Relaxed structures from a DFT study of an ordered monolayer of the thiol C11H25NS (R-SH → RS* + H*, R = 11-aminoundecyl, H* on a surface anion) on bare wurtzite ZnO(10-10)

They can include metastable forms, forms that only their symmetry keeps from distorting, and reference structures, such as a clean host or a free molecule. Many lattices were held, and may come from another functional. Learned potentials proposed many of the starting structures, and made any amorphous part.

A slab (33 C, 75 H, 3 N, 32 O, 3 S and 32 Zn atoms), relaxed in rev-vdW-DF2 with the first 32 atoms held:
178
Lattice="12.9026 0 0 0 5.1962 0 0 0 48" pbc="T T F"
O 1.611 1.972 1
O 4.837 1.972 1
O 8.062 1.972 1
O 11.288 1.972 1
Zn 1.607 0.163 1.344
Zn 4.833 0.163 1.344
Zn 8.059 0.163 1.344
Zn 11.284 0.163 1.344
Zn 3.224 2.578 1.815
Zn 6.45 2.578 1.815
Zn 9.675 2.578 1.815
Zn 12.901 2.578 1.815
O 3.22 4.541 1.964
O 6.446 4.541 1.964
O 9.671 4.541 1.964
O 12.897 4.541 1.964
O 0.003 1.941 3.765
O 3.228 1.941 3.765
O 6.454 1.941 3.765
O 9.68 1.941 3.765
Zn -0.001 5.179 3.878
Zn 3.225 5.179 3.878
Zn 6.45 5.179 3.878
Zn 9.676 5.179 3.878
Zn 1.616 2.556 4.675
Zn 4.841 2.556 4.675
Zn 8.067 2.556 4.675
Zn 11.293 2.556 4.675
O 1.612 4.53 4.758
O 4.838 4.53 4.758
O 8.064 4.53 4.758
O 11.289 4.53 4.758
O 4.801 1.934 6.578
O 8.103 1.937 6.561
O 1.608 1.956 6.623
O 11.289 1.956 6.615
Zn 8.065 5.162 6.641
Zn 11.295 5.17 6.639
Zn 4.825 5.147 6.658
Zn 1.626 5.165 6.654
Zn 6.454 2.529 7.491
Zn 3.231 2.536 7.644
Zn 9.665 2.536 7.61
Zn 12.9 2.544 7.622
O 3.213 4.531 7.626
O 6.466 4.511 7.563
O 9.686 4.532 7.611
O 12.898 4.541 7.616
O 6.514 1.871 9.308
Zn 9.674 5.187 9.437
O 9.611 1.957 9.518
O 12.866 1.958 9.542
Zn 3.343 5.127 9.536
Zn 6.352 5.122 9.454
Zn 0.025 5.184 9.458
O 3.273 1.924 9.552
O 1.62 4.441 10.404
O 4.871 4.453 10.443
O 11.301 4.469 10.435
Zn 4.966 2.523 10.48
O 8.095 4.486 10.468
Zn 1.663 2.437 10.611
Zn 7.973 2.423 10.583
Zn 11.268 2.448 10.639
H 1.583 4.931 11.295
H 11.178 4.954 11.31
H 8.12 4.87 11.373
S 6.396 1.947 12.291
S 10.282 1.42 12.418
S 1.276 1.359 12.56
H 6.222 4.346 12.679
H 3.672 1.591 13.043
C 6.304 3.466 13.333
C 2.768 1.367 13.634
H 3.269 4.464 13.621
H 8.396 3.801 13.826
H 12.031 2.183 13.905
H 5.343 3.373 13.864
H 12.069 4.855 13.913
C 11.118 1.588 14.047
C 2.918 0.025 14.348
C 7.439 3.591 14.345
H 2.629 2.178 14.368
C 11.457 0.225 14.64
H 8.062 1.546 14.649
H 10.432 2.146 14.704
H 1.925 4.879 14.696
H 10.526 4.841 14.791
H 7.22 4.481 14.967
H 4.866 0.444 15.209
C 7.594 2.358 15.237
C 3.865 0.11 15.547
H 6.588 1.984 15.516
H 4.453 3.221 15.67
H 0.251 0.918 15.788
H 0.244 3.584 15.84
C 12.223 0.342 15.962
H 3.496 0.895 16.237
H 9.356 3.099 16.273
C 3.996 3.992 16.317
C 8.397 2.599 16.515
H 9.241 0.612 16.606
H 2.987 3.612 16.569
C 12.57 4.18 16.574
H 11.634 0.934 16.688
H 11.637 3.611 16.754
H 7.852 3.304 17.171
C 8.677 1.299 17.268
H 5.794 4.59 17.364
H 7.716 0.787 17.476
H 5.625 2.112 17.614
C 4.819 4.119 17.599
H 1.392 4.845 17.704
H 1.368 2.316 17.759
C 0.456 4.279 17.881
C 5.059 2.779 18.292
H 4.309 4.814 18.295
H 10.388 2.021 18.38
H 4.087 2.276 18.463
C 0.79 2.917 18.49
C 9.442 1.479 18.577
H 10.33 4.704 18.57
H 12.783 4.878 18.614
H 12.753 2.353 18.659
C 9.754 0.15 19.265
H 8.863 2.127 19.263
H 6.754 3.447 19.463
H 8.807 4.803 19.457
H 6.723 0.946 19.596
C 5.802 2.902 19.621
H 2.501 3.574 19.645
H 2.509 1.056 19.688
C 1.565 3.005 19.805
C 6.093 1.552 20.274
H 5.21 3.53 20.316
H 11.47 0.848 20.376
H 5.147 0.988 20.386
C 1.896 1.638 20.406
H 0.96 1.058 20.53
H 11.384 3.513 20.504
H 0.978 3.595 20.536
C 10.528 0.299 20.573
C 10.851 4.155 21.233
H 9.952 0.931 21.276
H 7.705 2.263 21.536
H 9.908 3.629 21.479
C 6.776 1.667 21.637
H 3.548 2.307 21.64
H 7.778 4.94 21.57
H 3.634 4.991 21.64
C 2.621 1.715 21.751
C 7.11 0.306 22.247
C 2.958 0.34 22.326
H 6.122 2.241 22.323
H 12.575 2.323 22.335
H 12.626 4.844 22.279
H 6.187 4.899 22.346
H 2.038 4.925 22.399
H 1.993 2.276 22.47
C 11.695 4.287 22.5
C 12.062 2.934 23.099
H 11.137 4.881 23.251
H 11.127 2.395 23.361
H 8.687 1.029 23.54
C 7.776 0.406 23.614
C 3.605 0.403 23.705
H 4.515 1.028 23.661
H 7.348 3.654 24.109
N 8.17 4.266 24.09
N 0.084 3.091 24.237
H 3.158 3.652 24.179
N 3.991 4.25 24.151
H 7.086 0.937 24.308
H 2.904 0.912 24.403
H 0.333 2.174 24.619
H 12.522 3.604 24.993
H 8.525 4.313 25.048
H 4.361 4.28 25.105

A slab (33 C, 75 H, 3 N, 32 O, 3 S and 32 Zn atoms), relaxed in rev-vdW-DF2 with the first 32 atoms held:
178
Lattice="-6.4513 5.1962 0 -6.4513 -5.1962 0 0 0 48" pbc="T T F"
O -8.066 -3.225 1
O -4.84 -3.225 1
O -8.066 1.972 1
O -4.84 1.971 1
Zn -11.295 0.163 1.344
Zn -8.07 0.163 1.344
Zn -4.844 0.163 1.344
Zn -1.618 0.163 1.344
Zn -6.453 -2.618 1.815
Zn -9.678 2.578 1.815
Zn -6.453 2.578 1.815
Zn -3.227 2.578 1.815
O -9.682 -0.655 1.964
O -6.457 -0.655 1.964
O -3.231 -0.655 1.964
O -6.457 4.541 1.964
O -6.449 -3.255 3.765
O -9.674 1.941 3.765
O -6.449 1.941 3.765
O -3.223 1.941 3.765
Zn -9.678 -0.017 3.878
Zn -6.452 -0.017 3.878
Zn -3.227 -0.017 3.878
Zn -6.452 5.179 3.878
Zn -8.061 -2.64 4.675
Zn -4.836 -2.64 4.675
Zn -8.061 2.556 4.675
Zn -4.836 2.556 4.675
O -11.29 -0.666 4.758
O -8.065 -0.666 4.758
O -4.839 -0.666 4.758
O -1.613 -0.666 4.758
O -8.044 -3.25 6.599
O -4.847 -3.261 6.564
Zn -11.296 -0.043 6.643
Zn -4.838 -0.025 6.644
Zn -1.61 -0.035 6.642
O -8.059 1.94 6.598
O -4.84 1.955 6.619
Zn -8.07 -0.045 6.656
Zn -6.424 -2.625 7.586
O -9.696 -0.681 7.593
O -3.224 -0.672 7.603
O -6.439 -0.63 7.62
Zn -9.697 2.52 7.566
Zn -6.464 2.496 7.638
Zn -3.203 2.532 7.597
O -6.456 4.492 7.595
Zn -6.446 -5.188 9.399
O -6.347 -3.248 9.443
O -9.747 1.915 9.419
Zn -9.606 -0.053 9.473
Zn -6.541 -0.08 9.533
Zn -3.242 -0.062 9.456
O -3.164 1.904 9.492
O -6.489 1.939 9.58
O -1.595 -0.758 10.402
O -11.318 -0.733 10.439
O -8.1 -0.701 10.444
O -4.845 -0.732 10.485
Zn -4.793 2.415 10.544
Zn -8.007 -2.609 10.552
Zn -8.164 2.365 10.573
Zn -4.818 -2.775 10.744
H -1.486 -0.281 11.272
H -11.348 -0.367 11.351
H -4.853 -0.221 11.352
S -6.868 -3.745 12.216
S -9.529 1.945 12.431
S -4.407 1.536 12.592
H -2.737 -0.898 13.01
H -6.47 2.793 12.953
H -8.65 -1.594 13.489
C -2.875 -1.829 13.584
H -6.969 -1.069 13.65
C -5.727 2.313 13.611
C -7.273 -3.206 13.911
H -11.058 -1.079 14.026
C -7.724 -1.761 14.068
H -4.915 -1.302 14.072
H -8.389 3.157 14.119
H -6.254 1.509 14.151
H -8.067 -3.879 14.275
H -6.369 -3.396 14.514
C -4.001 -1.633 14.597
C -5.144 3.328 14.588
H -6.929 4.515 14.839
H -4.234 -2.592 15.096
H -3.221 0.313 15.097
H -4.385 2.825 15.215
H -9.336 0.179 15.39
H -7.646 0.663 15.519
C -6.216 3.961 15.474
C -7.951 -1.482 15.555
C -3.579 -0.585 15.637
H -8.71 -2.192 15.938
C -8.387 -0.063 15.905
H -11.536 0.516 16.047
H -6.799 3.159 15.969
H -7.022 -1.717 16.11
H -5.517 0.287 16.058
H -2.715 -0.974 16.205
C -12.113 -0.293 16.538
C -4.667 -0.145 16.62
H -7.481 -4.342 16.777
H -3.674 1.719 17.092
H -5.068 -1.026 17.159
H -11.391 -0.839 17.174
C -6.752 -4.877 17.414
C -8.536 0.115 17.415
H -9.896 1.798 17.369
H -8.191 2.249 17.469
C -4.151 0.88 17.636
H -9.284 -0.608 17.795
C -8.936 1.522 17.846
H -0.87 -0.496 17.904
H -7.582 -0.159 17.906
H -5.652 -3.109 17.984
H -6.019 1.927 17.968
H -3.348 0.419 18.24
C -6.216 -3.924 18.479
C -5.224 1.445 18.571
H -8.039 -2.786 18.72
H -4.156 3.267 19.048
H -5.716 0.612 19.112
H -11.936 0.737 19.116
H -3.971 -1.853 19.328
C -7.307 -3.316 19.358
H -2.267 -1.395 19.407
C -9.057 1.668 19.362
C -4.673 2.448 19.587
H -9.8 0.94 19.74
C -3.006 -2.122 19.799
H -8.095 1.391 19.833
H -6.211 -1.54 19.905
H -1.418 1.066 19.856
H -6.497 3.579 19.906
H -3.898 1.957 20.202
C -6.764 -2.355 20.414
C -5.733 3.05 20.511
H -8.606 -1.26 20.669
H -6.02 -2.882 21.044
H -11.037 -0.392 21.034
H -6.269 2.231 21.03
C -3.117 -1.951 21.312
C -7.845 -1.749 21.306
H -4.523 -0.313 21.252
H -2.831 0.199 21.301
C -5.146 4.002 21.554
H -3.842 -2.685 21.713
C -3.542 -0.541 21.712
H -6.775 0.08 21.753
H -8.596 3 21.78
H -8.366 -2.553 21.861
H -0.484 0.009 21.872
H -4.409 3.448 22.161
C -7.297 -0.729 22.304
H -9.161 0.337 22.525
C -6.192 4.644 22.467
H -5.012 -4.018 22.989
H -6.542 -1.216 22.952
H -6.758 3.848 22.995
C -3.636 -0.324 23.218
C -8.389 -0.108 23.177
H -5.15 1.07 23.326
C -12.032 0.385 23.504
N -4.143 1.026 23.509
H -7.565 1.732 23.624
H -4.251 -1.136 23.669
H -2.629 -0.407 23.66
H -8.89 -0.908 23.75
H -11.295 -0.177 24.115
N -7.965 0.932 24.123
N -6.625 -4.152 24.305
H -4.005 1.266 24.493
H -7.24 0.576 24.753
H -0.684 0.347 24.856
H -6.198 -3.513 24.981

A slab (33 C, 75 H, 3 N, 32 O, 3 S and 32 Zn atoms), relaxed in rev-vdW-DF2 with the first 32 atoms held:
178
Lattice="-6.4513 5.1962 0 -6.4513 -5.1962 0 0 0 48" pbc="T T F"
O -8.066 -3.225 1
O -4.84 -3.225 1
O -8.066 1.972 1
O -4.84 1.971 1
Zn -11.295 0.163 1.344
Zn -8.07 0.163 1.344
Zn -4.844 0.163 1.344
Zn -1.618 0.163 1.344
Zn -6.453 -2.618 1.815
Zn -9.678 2.578 1.815
Zn -6.453 2.578 1.815
Zn -3.227 2.578 1.815
O -9.682 -0.655 1.964
O -6.457 -0.655 1.964
O -3.231 -0.655 1.964
O -6.457 4.541 1.964
O -6.449 -3.255 3.765
O -9.674 1.941 3.765
O -6.449 1.941 3.765
O -3.223 1.941 3.765
Zn -9.678 -0.017 3.878
Zn -6.452 -0.017 3.878
Zn -3.227 -0.017 3.878
Zn -6.452 5.179 3.878
Zn -8.061 -2.64 4.675
Zn -4.836 -2.64 4.675
Zn -8.061 2.556 4.675
Zn -4.836 2.556 4.675
O -11.29 -0.666 4.758
O -8.065 -0.666 4.758
O -4.839 -0.666 4.758
O -1.613 -0.666 4.758
O -8.071 -3.24 6.624
O -4.827 -3.244 6.6
Zn -11.288 -0.027 6.645
Zn -4.839 -0.033 6.648
Zn -1.62 -0.023 6.638
O -8.068 1.924 6.558
O -4.821 1.947 6.598
Zn -8.075 -0.059 6.651
Zn -6.468 2.528 7.548
Zn -6.439 -2.663 7.609
O -9.698 -0.682 7.604
O -6.444 -0.68 7.583
O -3.222 -0.654 7.624
Zn -9.644 2.535 7.584
Zn -3.234 2.529 7.646
O -6.459 4.533 7.599
Zn -6.586 -0.033 9.449
O -9.578 1.926 9.443
O -6.515 1.938 9.4
Zn -6.496 5.141 9.448
O -6.406 -3.284 9.507
Zn -9.573 -0.052 9.475
Zn -3.209 -0.026 9.476
O -3.257 1.943 9.587
O -11.292 -0.696 10.448
O -4.873 -0.713 10.396
Zn -4.768 -2.803 10.49
O -1.631 -0.782 10.467
O -8.071 -0.694 10.457
Zn -4.934 2.43 10.51
Zn -8.029 -2.593 10.648
Zn -8.074 2.359 10.786
H -4.936 -0.362 11.312
H -11.26 -0.284 11.342
H -1.576 -0.244 11.328
S -6.212 1.812 12.355
S -7.503 -3.822 12.495
S -10.172 1.936 12.488
H -5.347 -1.52 12.959
H -5.796 4.107 13.096
H -3.669 -0.938 13.201
C -4.365 -1.776 13.391
H -9.297 -1.328 13.545
H -3.267 1.482 13.51
C -5.944 3.138 13.601
C -2.251 1.79 13.812
H -7.651 -1.542 14.136
H -5.008 2.881 14.122
H -7.992 3.62 14.083
C -8.678 -1.937 14.231
C -7.082 3.269 14.605
H -1.962 1.158 14.668
C -4.558 -1.961 14.893
H -5.975 -0.322 14.981
H -7.325 2.281 15.038
H -5.293 -2.77 15.067
H -12.819 0.011 15.231
H -4.308 0.148 15.302
H -3.614 -2.278 15.372
C -5.055 -0.644 15.508
H -10.22 0.086 15.569
C -9.148 -1.792 15.678
C -6.687 4.257 15.705
H -3.63 2.823 15.83
H -8.495 0.261 15.898
C -9.382 -0.357 16.139
H -2.235 -0.269 16.208
H -5.797 3.868 16.236
H -8.395 -2.27 16.338
C -1.332 -0.644 16.727
C -5.319 -0.686 17.013
H -6.71 0.976 17.061
H -6.918 -3.931 17.246
H -6.091 -1.449 17.238
H -8.09 3.616 17.23
H -5.017 1.439 17.264
H -4.403 -1.01 17.542
C -9.667 -0.294 17.639
C -5.766 0.675 17.556
H -10.933 1.459 17.643
C -0.882 0.38 17.769
H -10.494 -0.993 17.881
H -9.218 1.806 17.882
H -2.81 1.293 18.129
H -8.783 -0.676 18.189
C -10.023 1.095 18.155
H -6.496 5.153 18.358
C -1.988 0.839 18.717
C -5.951 0.722 19.073
H -7.332 2.39 19.091
H -7.474 -2.496 19.24
H -2.427 -0.039 19.229
H -5.633 2.854 19.24
H -6.704 -0.031 19.38
H -5.006 0.428 19.567
C -6.378 2.103 19.574
H -5.085 -2.339 19.713
C -10.236 1.13 19.667
C -7.944 -3.356 19.759
H -3.368 -1.961 19.882
H -11.032 0.408 19.941
H -9.827 -2.346 20.096
C -4.15 -2.681 20.194
H -9.316 0.773 20.173
H -7.139 -3.824 20.36
C -9.038 -2.843 20.693
C -6.535 2.199 21.093
H -7.899 3.878 21.051
H -3.077 1.497 21.194
H -6.198 4.329 21.215
H -8.037 -1.01 21.25
H -7.289 1.459 21.43
H -5.585 1.917 21.584
C -6.955 3.595 21.556
C -4.305 -2.618 21.713
C -8.517 -1.874 21.752
H -5.584 -0.874 21.78
H -3.857 -0.506 21.837
H -5.104 -3.319 22.029
H -10.4 -0.868 22.117
C -4.623 -1.21 22.213
H -9.823 2.22 22.19
H -7.717 -2.368 22.338
C -9.604 -1.371 22.701
H -2.048 0.2 22.97
H -6.791 -4.544 23.138
C -7.139 3.719 23.069
H -10.081 -2.233 23.208
H -8.556 0.445 23.239
H -7.902 3.001 23.424
C -1.111 -0.072 23.488
H -6.194 3.449 23.58
C -4.679 -1.095 23.732
C -9.069 -0.391 23.751
H -5.835 0.613 23.86
H -5.458 -1.791 24.119
N -4.897 0.304 24.134
H -10.777 0.694 24.136
H -3.72 -1.417 24.171
H -8.297 -0.893 24.363
N -10.057 0.192 24.664
N -1.38 0 24.928
H -10.533 -0.546 25.191
H -4.847 0.389 25.152
H -1.789 0.903 25.176
H -0.519 -0.105 25.47

A slab (22 C, 50 H, 2 N, 24 O, 2 S and 24 Zn atoms), relaxed in rev-vdW-DF2 with the first 24 atoms held:
124
Lattice="9.677 0 0 0 5.1962 0 0 0 48" pbc="T T F"
O 1.611 1.972 1
O 4.837 1.972 1
O 8.062 1.972 1
Zn 1.607 0.163 1.344
Zn 4.833 0.163 1.344
Zn 8.059 0.163 1.344
Zn 3.224 2.578 1.815
Zn 6.45 2.578 1.815
Zn 9.676 2.578 1.815
O 3.22 4.541 1.964
O 6.446 4.541 1.964
O 9.671 4.541 1.964
O 0.003 1.941 3.765
O 3.228 1.941 3.765
O 6.454 1.941 3.765
Zn -0.001 5.179 3.878
Zn 3.225 5.179 3.878
Zn 6.45 5.179 3.878
Zn 1.616 2.556 4.675
Zn 4.841 2.556 4.675
Zn 8.067 2.556 4.675
O 1.612 4.53 4.758
O 4.838 4.53 4.758
O 8.064 4.53 4.758
O 1.671 1.93 6.58
O 8.023 1.938 6.568
O 4.835 1.954 6.631
Zn 8.055 5.16 6.644
Zn 1.642 5.143 6.655
Zn 4.82 5.162 6.655
Zn 0.01 2.525 7.466
O 9.67 4.505 7.545
Zn 6.456 2.542 7.607
O 6.445 4.538 7.633
Zn 3.226 2.53 7.673
O 3.241 4.53 7.655
O 9.649 1.858 9.284
Zn 0.126 5.104 9.428
O 6.51 1.967 9.538
Zn 6.424 5.193 9.464
O 3.208 1.925 9.593
Zn 3.109 5.124 9.566
O 8.056 4.5 10.436
Zn 8.173 2.444 10.506
Zn 1.482 2.494 10.499
O 1.577 4.425 10.466
O 4.839 4.478 10.467
Zn 4.856 2.441 10.617
H 8.14 4.855 11.349
H 4.827 4.949 11.357
S 9.606 1.857 12.262
S 5.187 1.51 12.651
H 3.104 2.779 12.872
H 0.597 4.081 12.927
H 7.825 4.277 13.344
C 0.075 3.26 13.447
C 3.785 2.279 13.581
H 3.212 1.468 14.059
C 8.467 3.767 14.09
H 4.946 4.018 14.119
H 0.747 2.877 14.233
H 7.865 2.929 14.482
C 4.289 3.28 14.614
H 2.549 4.56 14.557
H 9.556 0.29 14.803
H 7.149 0.893 15.067
C 8.839 4.746 15.209
C 3.141 4.009 15.314
H 4.913 2.752 15.358
C 7.672 0.301 15.844
H 2.448 3.273 15.766
H 4.329 0.503 15.963
H 9.389 4.192 15.996
H 6.924 4.78 16.233
H 1.9 1.111 16.274
C 3.607 4.981 16.396
H 8.945 1.882 16.592
H 6.608 2.721 16.822
C 2.454 0.545 17.049
C 8.147 1.215 16.976
H 4.164 4.424 17.174
H 1.725 5.021 17.468
C 7.044 2.066 17.601
H 3.657 2.206 17.736
H 8.628 0.6 17.763
H 6.216 1.414 17.94
H 1.258 2.891 18.05
C 2.914 1.496 18.15
H 8.388 3.541 18.446
H 6.098 4.523 18.533
C 1.783 2.281 18.813
C 7.527 2.925 18.771
H 3.452 0.916 18.926
H 1.025 1.58 19.212
C 6.434 3.834 19.33
H 3.065 3.861 19.529
H 7.915 2.269 19.575
H 5.545 3.224 19.584
C 2.294 3.178 19.937
H 0.727 4.675 19.91
H 5.5 1.106 20.219
H 7.757 0.045 20.316
C 1.225 4.011 20.644
C 6.851 4.652 20.554
H 2.811 2.549 20.688
C 5.734 0.386 21.026
H 0.434 3.348 21.043
H 4.805 5.006 21.191
H 2.652 0.265 21.366
H 7.145 3.967 21.375
H 0.402 1.255 21.753
C 1.832 4.84 21.773
H 4.903 2.838 21.962
H 7.031 1.674 22.181
C 6.053 1.159 22.302
C 0.861 0.565 22.498
H 2.299 4.167 22.518
N 4.949 2.073 22.642
H 0.03 5.17 22.927
H 6.172 0.45 23.141
H 2.455 1.634 23.257
N 1.565 1.247 23.588
H 5.106 2.506 23.555
H 1.013 2.011 23.983

A slab (22 C, 50 H, 2 N, 24 O, 2 S and 24 Zn atoms), relaxed in rev-vdW-DF2 with the first 24 atoms held:
124
Lattice="-6.4513 5.1962 0 -3.2257 -5.1962 0 0 0 48" pbc="T T F"
O -4.84 -3.225 1
O -8.066 1.972 1
O -4.84 1.972 1
Zn -8.07 0.163 1.344
Zn -4.844 0.163 1.344
Zn -1.618 0.163 1.344
Zn -3.227 -2.618 1.815
Zn -6.453 2.578 1.815
Zn -3.227 2.578 1.815
O -6.457 -0.655 1.964
O -3.231 -0.655 1.964
O -6.457 4.541 1.964
O -3.223 -3.256 3.765
O -6.449 1.941 3.765
O -3.223 1.941 3.765
Zn -6.452 -0.017 3.878
Zn -3.227 -0.017 3.878
Zn -6.452 5.179 3.878
Zn -4.836 -2.64 4.675
Zn -8.061 2.556 4.675
Zn -4.836 2.556 4.675
O -8.065 -0.666 4.758
O -4.839 -0.666 4.758
O -1.613 -0.666 4.758
O -4.815 -3.276 6.579
Zn -8.082 -0.006 6.638
Zn -4.827 -0.018 6.636
O -8.062 1.974 6.639
O -4.882 1.958 6.581
Zn -1.624 -0.065 6.659
Zn -3.227 2.556 7.48
O -3.25 -0.708 7.584
O -6.453 -0.648 7.571
Zn -6.449 2.581 7.64
O -6.443 4.57 7.635
Zn -3.244 -2.696 7.656
O -3.253 1.882 9.301
Zn -6.474 0.033 9.389
Zn -3.141 -0.088 9.454
Zn -0.094 -0.057 9.548
O -3.285 -3.247 9.602
O -6.417 1.981 9.564
O -8.045 -0.719 10.378
O -4.871 -0.708 10.403
Zn -4.965 -2.813 10.509
O -1.646 -0.694 10.479
Zn -4.755 2.444 10.502
Zn -1.653 -2.61 10.696
H -4.904 -0.389 11.33
H -7.917 -0.209 11.25
S -3.252 2.356 12.335
H -3.463 -4.844 12.536
H -2.776 -0.034 12.496
S -7.68 1.37 12.578
H -5.219 0.07 13.187
C -3.133 0.735 13.202
C -2.801 -4.442 13.323
H -3.318 -3.592 13.8
C -4.424 0.341 13.909
H -2.338 0.891 13.947
H -5.163 4.044 13.851
H -3.731 -1.664 14.331
H -1.172 -1.315 14.279
C -8.929 -0.327 14.353
H -4.829 1.211 14.455
H -6.183 -1.651 14.844
C -4.188 -0.818 14.881
C -6.949 4.313 15.042
H -8.232 0.085 15.108
H -1.051 -0.058 15.531
C -5.452 -1.299 15.593
H -3.438 -0.509 15.633
H -6.088 2.415 15.598
H -2.1 -2.943 15.996
H -4.617 -3.228 16.102
H -5.929 -0.443 16.108
C -6.634 3.245 16.086
H -3.865 1.796 16.496
C -5.168 -2.409 16.606
C -7.883 2.687 16.765
H -5.949 3.66 16.851
H -2.003 -1.68 17.225
C -3.195 2.218 17.27
H -4.48 -2.03 17.386
H -7.013 0.805 17.372
H -3.051 -4.549 17.743
H -6.991 -2.154 17.74
C -7.581 1.638 17.83
H -2.31 0.332 17.857
H -4.796 0.122 18.203
C -2.894 1.15 18.322
C -8.828 1.075 18.509
H -6.909 2.072 18.596
H -2.945 -3.296 18.98
C -4.147 0.571 18.979
H -7.956 -0.814 19.073
H -2.234 1.579 19.1
H -4.74 1.395 19.418
H -0.777 -0.928 19.501
H -3.272 -1.3 19.608
C -8.506 0.015 19.559
H -5.779 -1.444 19.956
C -3.852 -0.47 20.058
H -7.813 0.431 20.314
C -6.512 4.64 20.259
C -5.109 -1.023 20.732
H -5.663 2.697 20.665
H -3.187 -0.027 20.826
H -0.588 0.253 20.801
H -1.669 -2.595 21.186
H -5.671 -0.21 21.226
C -6.162 3.51 21.224
H -4.185 -2.898 21.267
H -3.434 2.205 21.645
C -4.799 -2.109 21.757
C -7.369 2.911 21.935
H -5.424 3.864 21.97
N -6.033 -2.624 22.367
H -4.174 -1.685 22.565
H -1.404 -1.501 22.558
N -6.969 1.715 22.687
H -2.604 1.795 23
H -7.766 1.282 23.157
H -6.286 1.957 23.41

A slab (22 C, 50 H, 2 N, 24 O, 2 S and 24 Zn atoms), relaxed in rev-vdW-DF2 with the first 24 atoms held:
124
Lattice="9.677 0 0 0 5.1962 0 0 0 48" pbc="T T F"
O 1.611 1.972 1
O 4.837 1.972 1
O 8.062 1.972 1
Zn 1.607 0.163 1.344
Zn 4.833 0.163 1.344
Zn 8.059 0.163 1.344
Zn 3.224 2.578 1.815
Zn 6.45 2.578 1.815
Zn 9.676 2.578 1.815
O 3.22 4.541 1.964
O 6.446 4.541 1.964
O 9.671 4.541 1.964
O 0.003 1.941 3.765
O 3.228 1.941 3.765
O 6.454 1.941 3.765
Zn -0.001 5.179 3.878
Zn 3.225 5.179 3.878
Zn 6.45 5.179 3.878
Zn 1.616 2.556 4.675
Zn 4.841 2.556 4.675
Zn 8.067 2.556 4.675
O 1.612 4.53 4.758
O 4.838 4.53 4.758
O 8.064 4.53 4.758
O 1.614 1.943 6.597
O 4.87 1.946 6.596
O 8.042 1.941 6.593
Zn 4.848 5.161 6.647
Zn 8.061 5.156 6.65
Zn 1.611 5.153 6.655
Zn 3.25 2.543 7.551
Zn 6.459 2.541 7.63
Zn 9.654 2.535 7.557
O 3.239 4.532 7.595
O 6.453 4.535 7.631
O 9.667 4.525 7.604
O 3.265 1.924 9.445
O 9.635 1.908 9.45
O 6.476 1.948 9.537
Zn 0.064 5.127 9.506
Zn 3.162 5.143 9.49
Zn 6.454 5.173 9.484
Zn 1.602 2.636 10.179
O 4.837 4.449 10.432
O 8.051 4.442 10.441
O 1.621 4.506 10.45
Zn 4.854 2.424 10.613
Zn 8.073 2.44 10.669
H 4.748 4.935 11.318
H 8.159 4.936 11.325
H 2.155 1.193 12.131
S 8.79 1.356 12.511
H 2.619 2.918 12.475
S 4.537 1.439 12.619
C 2.746 1.864 12.787
H 6.682 4.858 13.697
H 6.852 2.177 13.757
H 1.434 4.936 13.943
C 7.711 1.535 13.994
C 2.239 1.723 14.217
H 1.266 2.247 14.253
C 7.245 0.172 14.502
C 2.023 0.289 14.704
H 8.126 4.734 14.72
H 8.318 2.047 14.761
H 2.99 4.955 14.804
H 2.917 2.269 14.899
H 5.328 3.599 15.426
H 5.484 0.923 15.503
C 6.353 0.282 15.742
H 0.288 3.579 15.751
H 0.355 0.907 15.917
C 1.265 0.287 16.035
C 5.862 4.12 16.246
H 6.733 3.481 16.494
C 0.845 4.108 16.549
H 6.905 0.799 16.553
H 1.873 0.8 16.807
H 1.737 3.488 16.757
H 3.954 2.314 17.211
H 4.061 4.836 17.213
H 8.638 2.296 17.499
C 4.947 4.222 17.468
H 8.759 4.819 17.575
C 9.642 4.189 17.797
C 4.489 2.867 18.009
H 5.377 2.252 18.254
C 9.172 2.83 18.311
H 5.472 4.775 18.273
H 0.372 2.201 18.556
H 0.514 4.718 18.602
H 2.61 1.06 19.001
H 2.7 3.585 18.999
H 7.25 1.04 19.24
C 3.591 2.974 19.243
H 7.378 3.557 19.281
C 8.256 2.93 19.531
C 3.143 1.62 19.795
H 4.034 1.01 20.039
H 4.126 3.533 20.037
C 7.781 1.575 20.052
H 8.66 0.949 20.299
H 8.787 3.47 20.342
H 1.348 2.33 20.77
H 1.286 4.999 20.771
C 2.242 1.728 21.026
H 5.984 2.295 21.026
H 5.919 4.963 20.951
C 6.87 1.678 21.276
C 1.802 0.37 21.573
C 6.407 0.318 21.788
H 2.759 2.299 21.822
H 2.685 4.961 21.85
H 7.39 2.205 22.099
H 7.288 4.915 22.08
H 9.665 1.08 22.506
H 0.033 3.796 22.584
H 4.675 0.926 22.731
C 0.879 0.473 22.783
N 5.558 0.468 22.973
N 0.545 4.332 23.291
H 5.321 4.755 23.377
H 1.39 1.026 23.59
H 9.615 4.393 24.111
